First-principles data

Within DFT (PBEsol), the Σ = 29 [001] (520) symmetrical tilt boundary of f.c.c. gold (remark: not checked against measurements; may depend on the cell's size) is found to have a separation work of 1.94 J m-2.
Within r²SCAN with HSE06 band edges, interstitial K in bixbyite In2O3 (Ia-3) (remark: a lower state may be missing) is found to have a most positive stable charge of 1 e and a lowest charge state that is stable of 0.00 e.
Within r²SCAN on rescaled PBEsol geometries, a freestanding [0001]-oriented nanowire, 1.05 nm in diameter, of hexagonal cobalt metal (No. 194) (33 atoms/cell) (remark: a lower magnetic state may have been missed) is found to have a maximum magnetic moment per atomic site of 2.19 μB, a lowest site magnetic moment (largest moment taken as positive) of 1.76 μB and a summed site magnetic moments Σm_i per 33-atom cell of 62.73 μB.
the gas-phase dissociative electron attachment e⁻ + MoO(acac) → MoO + acac⁻ (acac: acetylacetonato) was studied in PBE0-D3(BJ)//ωB97X-D3(BJ) (remark: not checked against measurements; a ground state's spin is unsure), where its 0 K thermochemical threshold energy equals 2.30 eV.
The reaction C2H2(g) → C2H2* (addition to dangling bonds; one C atom bonds to each site) at the two atoms of one dimer (bare Ge and bare Ge) on otherwise H-terminated Ge(001)-(2×1) (A = 2.56 nm² per surface cell) was studied in HSE06-D3(BJ)//r²SCAN+rVV10 (remark: not checked against measurements), where its reactant adsorption energy (negative if bound) equals -0.53 eV and its reaction energy from separated reactants to product equals -2.21 eV.
NH2* on Rh(211) was studied in r²SCAN+rVV10//rev-vdW-DF2 (remark: the same calculation in rev-vdW-DF2 missed its lab check; the slab's lower magnetic state isn't used), where its ΔE_form (ref. NH3(g) and H2(g)) equals -1.08 eV.
Within r²SCAN ΔSCF on r²SCAN+rVV10 geometries, an N atom (in C12H33HfN4; bonded to 2 C and Hf; accepting an H bond from O; one of 3 alike) of reacted Hf(NEtMe)4 (turned into C12H33HfN4 (with H from the slab, on O)) on Si(100)-(2×1), with one OH and one H on each dimer, and every OH on the same side of the row (coverage 0.42 per nm²) (remark: not checked against measurements; other products may be lower) is found to have a N 1s core-level shift relative to N bonded to 2 C and one Hf in gas-phase Hf(NEtMe)4 of -0.68 eV, a N 1s binding energy shift excluding final-state screening, with respect to N bonded to 2 C and Hf in gas-phase TEMAHf of 0.39 eV and a N 1s final-state shift vs. N bonded to 2 C and Hf in TEMAHf vapor of -1.07 eV.
cyclic CH2CH2CH2CH2CH2CH2 adsorbed on the Ru(10-15) surface was studied in optB88-vdW//rev-vdW-DF2 (remark: the same calculation in rev-vdW-DF2 missed its lab check on binding energies), where its G_ads (harmonic), 10 Pa, 200 °C equals 0.21 eV, its G_ads (harmonic), 10 Pa, 300 °C equals 0.45 eV and its G_ads (harmonic), 10 Pa, 400 °C equals 0.67 eV.
A Si atom (in C3H11HfO3Si; bonded to O and 3 C) of the adsorbed product of the step Hf-O-H* + SiMe3(NMe2) → Hf-O-SiMe3* + HNMe2 (earlier: HfCl4 binds at O-H and loses Cl as HCl, then H2O replaces the grafted group's Cl with OH, releasing HCl (three times)) on α-cristobalite SiO2(101) with 4.9 single silanols per nm² (coverage 0.61 per nm²) was studied in PBEsol ΔSCF on r²SCAN+rVV10 geometries (remark: its lab check passed, but had no case like this; the product may have lower forms), where its silicon 2p3/2 ionisation energy referred to the adsorbate-free surface's vacuum level after calibration against a single measured line equals 106.09 eV and its XPS chemical shift of Si 2p3/2 from the substrate component equals -2.31 eV.
isolated V atom on suspended pristine bilayer SiO2 (hexagonal) was studied in RPBE on r²SCAN+rVV10 geometries (remark: the same calculation in r2SCAN+rVV10 missed its lab check), where its E_sheet + E_free atom − E_sheet+atom at the most stable site equals -0.02 eV and its transition-state energy relative to the isolated atom, for passage through the sheet equals 0.82 eV.
Within transition-state theory on HSE06-D3(BJ)//r²SCAN+rVV10, tetrakis(ethylmethylamido)hafnium adsorbed on a full inhibitor layer of butylphosphonic acid (bound by BuPO3H2 + OH* → PC4H10O3* + H2O; 3.3 per nm²), less one molecule per cell, on amorphous HfO2 surface with an OH density of 6.7 nm⁻² (A = 1.19 nm² per cell) (remark: not checked against measurements; one patch of a glass that a learned potential made; with estimated vibrations) is found to have an Arrhenius activation energy Ea,des for desorption of the intact molecule, T = 250 °C of 1.42 eV, a log10 of the rate coefficient for molecular desorption in s⁻¹ at 150 °C of 3.5, a log10 of the rate coefficient for molecular desorption in s⁻¹ at 250 °C of 6.8 and a log10 of the rate coefficient for molecular desorption in s⁻¹ at 350 °C of 9.0.
the WO2Cl⁺ + Cl + 2e⁻ channel in electron ionization of gaseous WO2Cl2 was studied in B2GP-PLYP-D3(BJ)//ωB97X-D3(BJ) (remark: not checked against measurements), where its 0 K thermochemical threshold energy equals 13.99 eV.
polar orthorhombic (Pca21) HfO2 with V on 6.25% of the cation sites and N on 3.12% of the anion sites (zero external stress, single Hf30V2O62N2 SQS cell, concerted ferroelectric switching via tetragonal geometry) was studied in DFT-LDA (remark: not checked against measurements), where its energy barrier for polarization reversal equals 77.1 meV per formula unit, its E_reversed − E_initial (dopants fixed in place) equals 10.3 meV per formula unit and its spontaneous polarization Ps (half the switched charge along c) equals 54.8 μC/cm2.
the gas-phase dissociative ionization e⁻ + ZnCl2(NH3) → ZnCl(NH3)⁺ + Cl + 2 e⁻ was studied in ωB97M-V//ωB97X-D3(BJ) (remark: not checked against measurements), where its 0 K thermochemical threshold energy equals 10.74 eV.
thermal ALD of CoAl on Al/Co-terminated CoAl(110) from Co(CO)3(NO), then Al(CH3)2Cl, then H2 (doses: 10 Pa for 2 s then 100 Pa for 10 s then 100 Pa for 10 s, with 5 s purges) was studied in a mean-field microkinetic model on optB88-vdW//rev-vdW-DF2 (worse than guessing on published processes) (remark: this model missed its lab check; growth from the precursor alone may be false; the model has no sink for the precursor's carbon, so any that stays limits growth; saturation is unsure, as dense layers rebuild the surface; self-limited growth), where its net per-cycle Al growth at 300 °C equals 6.5 atoms/nm², its net per-cycle Co growth at 300 °C equals 6.5 atoms/nm², its net per-cycle Al growth at 400 °C equals 7.5 atoms/nm² and its net per-cycle Co growth at 400 °C equals 7.2 atoms/nm².
polar orthorhombic (Pca21) Hf0.5Zr0.5O2 with Mg on 3.12% of the cation sites and compensating vacancies on 1.56% of the O sites ((001) film at -1% biaxial strain, one quasi-random Zr16Hf15MgO63 cell, single domain, axis 1 the long one and 3 along the polarization as counted from fluorite) was studied in DFT (PBEsol) (remark: not checked against measurements), where its piezoelectric stress coefficient e33 equals -0.94 C/m², its piezoelectric stress coefficient e31 equals -0.89 C/m², its piezoelectric stress coefficient e32 equals -1.50 C/m², its piezoelectric stress coefficient e15 equals -0.10 C/m² and its piezoelectric stress coefficient e24 equals 0.79 C/m².
the reaction HCO* → CH* + O* on Mo(111) was studied in harmonic transition-state theory on rev-vdW-DF2 (remark: this method missed its lab check on barriers), where its log10(kf/s⁻¹) at 200 °C equals 8.6, its log10(kf/s⁻¹) at 300 °C equals 9.4, its log10(kf/s⁻¹) at 400 °C equals 9.9 and its log10 of the reverse rate coefficient in s⁻¹ per surface site at 300 °C, for unit coverages of the reacting species equals -3.9.
gaseous SiHFCl2⁻ (doublet, anion of: dichlorofluorosilane) was studied in ωB97X-D3(BJ), where its Hirshfeld charge q(Si) equals 0.14 e, its Hirshfeld charge q(H) equals -0.11 e, its Hirshfeld charge q(F) equals -0.26 e, its Hirshfeld (stockholder) charge of each Cl atom equals -0.39 e, its spin population (Hirshfeld) of the silicon atom equals 0.60 and its spin population (Hirshfeld) of the hydrogen atom equals 0.04.
Within B2GP-PLYP-D3(BJ)//ωB97X-D3(BJ), the NbF5⁻ + H2O channel of dissociative attachment to NbF5(OH2) in the gas phase (remark: not checked against measurements) is found to have a 0 K thermochemical threshold energy of -1.05 eV.
the abstraction SiH2Cl2(g) + OH(g) → SiHCl2(g) + H2O(g) was studied in ωB97X-D3(BJ), where its change in entropy from reactants to products at 298 K and 1 bar equals 14.9 J/(mol K) and its ΔZPE_rxn equals 8.5 kJ/mol.
The reaction Si-C + NH3 → Si-NH2 + H-C of one molecule with one Si-C bond in amorphous SiBCN with 8% H (modelled as Si28B24N54C8H10) (at one 1.81 Å bond picked as typical, with the attacked Si bonded to 2 N and 2 C, and the leaving C to 2 B and 2 Si at angles of 81°, 104° and 132° to the bond) was studied in r²SCAN+rVV10 (remark: barely checked against measurements; the glass is a bond-switching model; other bonds change too; this glass's gap and easiest reactions may be those of defects; probably about 0.2 eV too low, to judge by coupled cluster on molecules; the attacked bond doesn't fully break), where its reaction barrier measured from the free molecule and the empty glass equals 3.20 eV and its Ea (from the molecule's lowest state next to the bond) equals 3.93 eV.
one Ga atom on defect-free freestanding single-layer 1T-SnS2 (at the energy maximum along the penetration reaction coordinate) was studied in r²SCAN+rVV10, where its atom-to-midplane distance of the sheet equals 0.00 Å, its Bader charge of Ga equals 0.98 e, its minimum Ga–S distance equals 2.18 Å, its minimum Ga–Sn distance equals 2.47 Å and its energy cost of deforming the sheet equals 6.41 eV.
An O atom (bonded to 1 In, 1 Ga and 2 Zn; 2.77 Å from the defect) at an O vacancy (charge +2; the missing O was bonded to 3 In and 1 Zn; nearest metals In at 2.2 Å, In at 2.3 Å, In at 2.6 Å, Zn at 2.7 Å and Ga at 3.1 Å) in a-InGaZnO4 obtained at a quenching rate of 3 K ps⁻¹ was studied in r2SCAN meta-GGA (remark: not checked against measurements; a learned potential made the glass; without the cell's charged background, about 0.2 eV higher per unit of positive charge; with the core hole its sign may differ), where its O 1s BE shift (initial state only) vs. mean O BE of the defect-free film equals 1.01 eV and its initial-state chemical shift of the O 1s XPS binding energy from the same atom's defect-free value equals 0.57 eV.
the Al atom adsorbed on the Al-terminated (112) surface of Al4Ca (space group I4/mmm) (bulk-truncated surface, most stable termination) was studied in r²SCAN + transition-state theory with r²SCAN vibrations (remark: this method missed its lab check on pure metals' adatoms), where its log10[Dd (cm²/s)] along [-110] at T = 300 °C equals -7.7, its log10 of the mass-transfer surface diffusivity δs·Ds in cm^3/s along [-110] at 100 °C, stoichiometric composition equals -26.7, its log10 of the mass-transfer surface diffusivity δs·Ds in cm^3/s along [-110] at 300 °C, stoichiometric composition equals -20.6 and its log10 of the mass-transfer surface diffusivity δs·Ds in cm^3/s along [-110] at 400 °C, stoichiometric composition equals -19.0.